[transition-state theory on rev-vdW-DF2//r2SCAN+rVV10] bare Ru(0001), reaction RuCpEt(CO)2 → C9H9O2Ru* + H* (by C-H scission; RuCpEt(CO)2 = dicarbonyl(cyclopentadienyl)(ethyl)ruthenium) at a full inhibitor layer of acetic acid (bound by AcOH → C2H3O2* + ½ H2; 7.6 per nm²), 1.57 nm² cell, gas at 10 Pa (remark: not checked against measurements; from a constrained structure, not a true saddle; the inhibitors move aside, over an unknown barrier; with estimated vibrations): log10 k_fwd (k_fwd in s⁻¹, adsorbed reactant) at 250 °C = -24.0
[transition-state theory on optB88-vdW//r2SCAN+rVV10] amorphous HfO2 surface bearing 6.7 OH groups per nm², reaction O-H* + HfCp2Cl2 → O-Hf(C5H5)Cl2* + CpH (HfCp2Cl2 = dichlorobis(cyclopentadienyl)hafnium) at a full inhibitor layer of aniline (bound by aniline + OH* → C6H6N* + H2O; 4.2 per nm²), less one molecule per cell,, 1.19 nm² surface unit cell, gas-phase pressure of 10 Pa (remark: not checked against measurements; from a constrained structure, not a true saddle; one patch of a glass that a learned potential made; with estimated vibrations): log10 k_fwd (k_fwd in s⁻¹, adsorbed reactant) at 250 °C = -11.2
[transition-state theory on rev-vdW-DF2//r2SCAN+rVV10] amorphous SiO2 with 4.1 OH per nm², carrying the product of O-H* + RuCpEt(CO)2 → O-Ru(C5H5)(CO)2* + C2H6, reaction Ru(C5H5)(CO)2* + H2 → RuH(CO)2* + CpH, 1.45 nm² surface unit cell, gas-phase pressure of 10 Pa (remark: not checked against measurements; one patch of a glass that a learned potential made; the precursor's own reaction is doubtful; the slab has a lower form; with estimated vibrations): log10 k_fwd (k_fwd in s⁻¹, adsorbed reactant) at 250 °C = -5.5
[transition-state theory on ωB97M-V//r2SCAN+rVV10] amorphous Al2O3 with 7.2 OH per nm², reaction Mo(CO)6 → Mo(CO)5* + CO at a full inhibitor layer of benzenethiol (bound by PhSH + OH* → C6H5S* + H2O; 2.7 per nm²), less one molecule per cell,, 1.11 nm² cell, gas at 10 Pa (remark: not checked against measurements; one patch of a glass that a learned potential made; the slab has a lower form; with estimated vibrations): log10 k_fwd (k_fwd in s⁻¹, adsorbed reactant) at 250 °C = -1.9
[transition-state theory on HSE06-D3(BJ)//r2SCAN+rVV10] non-crystalline Si3N4 with 4.3 surface NH2 and 4.3 surface NH per square nanometer, reaction [C2H3O2]* + HfI4 → I* + [C2H3O2]HfI3 at a full inhibitor layer of acetic acid (bound by AcOH + NH2* → C2H3O2* + NH3; 4.3 per nm²), less one molecule per cell,, 1.16 nm² surface unit cell, gas-phase pressure of 10 Pa (remark: not checked against measurements; its edge-sharing tetrahedra may be unusually reactive; one patch of a glass that a learned potential made; the slab has a lower form; with estimated vibrations): log10 k_fwd (k_fwd in s⁻¹, adsorbed reactant) at 250 °C = -14.0